LDA run on indium copper oxide (InCu3O2) (space group P2), (100) surface plane, 9.1 Å film (remark: doubtful: it includes the strain energy of another functional's geometry) finished: surface energy = 0.6 J/m2
PBEsol run on W3Mo2 (space group Fmmm), (010) surface, 8.9 Å film finished: surface energy = 3.4 J/m2
r2SCAN run on magnesium cadmium oxide (Mg6CdO7) (space group R-3m), Cl_O (site 1 of 4), 14.3% Cl finished: theoretical widest gap near the Fermi level = 0.878 eV, theoretical gap between filled and empty levels = 0.000 eV
r2SCAN run on GaAl5P3As3 (space group P3m1), neutral P interstitial, 48-atom cell, from the pure elements finished: defect formation energy = 3.5 eV